Computed values

At the r²SCAN level, a V_O–N pair near the orthorhombic Hf0.5Zr0.5O2(100)/amorphous Al2O3 heterointerface (z = 0.0 Å into amorphous Al2O3, with z = 0 at interface 1) (remark: one site in one model; one charge is only metastable; the glass itself may hold the carrier; includes a wider rearrangement of the stack; its depth differs with its charge; the same calculation in HSE06 missed its lab check) shows a position of the +5/+4 level above the valence-band top of orthorhombic Hf0.5Zr0.5O2 of 0.29 eV.

At the HSE06 level, an O vacancy with added H and F near the interface of orthorhombic Hf0.5Zr0.5O2(100) on amorphous SiO2 (located 0.7 Å inside the orthorhombic Hf0.5Zr0.5O2 layer from interface 1) (remark: one site in one model; a metastable level; this method missed its lab check) shows a position of the +2/+1 level above the valence-band top of orthorhombic Hf0.5Zr0.5O2 of 5.34 eV and a position of the -1/-2 level above the valence-band top of orthorhombic Hf0.5Zr0.5O2 of 5.15 eV.